DFT results

| formula | space group | method | remark | energy of mixing from TaSi2 and NbSi2 in the P6222 structure [meV/atom] |
|---|---|---|---|---|
| Ta₂NbSi₆ | C222 | DFT (LDA) | doubtful: it includes the strain energy of another functional's geometry | -0.806 |
| TaNb₂Si₆ | C222 | revTPSS | doubtful: it includes the strain energy of another functional's geometry | -0.838 |